AlNi$_2$Ti$_2$ (space group P4/mbm), Co at the Ni position ($\mathrm{Co_{Ni}}$), sublattice concentration 1/12 by DFT-r2SCAN => lattice parameter a 6.758 Å, lattice parameter c 3.012 Å, mean distance between the dopant and its 9 nearest neighbours 2.507 Å, relative variation of the volume per atom -0.196 %
Ga$_6$V$_{10}$C (space group P$\bar{3}$1m), Mo at the vanadium position ($\mathrm{Mo_{V}}$) (site 1 of 3), sublattice concentration 1/20 by DFT-r2SCAN => lattice parameter a 7.310 Å, lattice parameter c 4.883 Å, mean distance between the dopant and its 8 nearest neighbours 2.552 Å, relative variation of the volume per atom 0.771 %
SrMgC2O6 (space group R-3) by DFT-r2SCAN => lattice parameter a 4.912 Å, lattice parameter c 16.45 Å
BiY$_2$O$_2$ (space group I4/mmm), In at the Bi position ($\mathrm{In_{Bi}}$), 11.1% In substitution by DFT-r2SCAN => lattice parameter a 3.859 Å, lattice parameter c 13.59 Å, mean distance between the dopant and its 20 nearest neighbours 3.757 Å, relative variation of the volume per atom 0.252 %
CuNiMg$_4$ (space group P4/mcc) by DFT-r2SCAN => lattice parameter a 6.302 Å, lattice parameter c 5.238 Å, volumetric mass density 3.503 g cm⁻³, ⟨d$_{NN}$⟩ 2.622 Å, minimum nearest-neighbour distance 2.619 Å
Ga$_2$InAg (space group P4/mmm), Li at the Ag position ($\mathrm{Li_{Ag}}$), sublattice concentration 1/8 by DFT-r2SCAN => lattice parameter a 3.086 Å, lattice parameter c 8.194 Å, mean distance between the dopant and its 12 nearest neighbours 2.908 Å, relative variation of the volume per atom -0.440 %
AlIn$_2$As$_3$ (space group C2), Hg at the In position ($\mathrm{Hg_{In}}$) (site 3 of 3), 8.33% Hg substitution by DFT-r2SCAN => lattice parameter a 13.36 Å, cell length b 5.953 Å, lattice parameter c 8.412 Å, mean distance between the dopant and its 4 nearest neighbours 2.634 Å, relative variation of the volume per atom -0.095 %
CrTi$_2$Zr$_2$N$_5$ (space group R3m) by DFT-r2SCAN => lattice parameter a 3.097 Å, lattice parameter c 37.54 Å